First-principles data

1. bare bixbyite In2O3(111), surface In atom (bonded to 5 O; 0.9 Å below the adsorbate-free surface's top heavy atom) beside intact adsorbed MoF6, coverage 0.56 per nm²: PBEsol ΔSCF on r2SCAN+rVV10 geometries (remark: its lab check passed, but had no case like this; partly dissociated, with a bond stretched by over 18%; at best metastable, as a reacted form is lower; a bond of the surface opens) In 3d5/2 relative binding energy (substrate line set to zero) 0.09 eV